DFT results

According to VASP (PBE) with frozen cores, W-6Os (ε_glide = −1%, ε_normal = +1%) (remark: counted from the easy core) has a screw dislocation hard-core energy of 134 meV per b.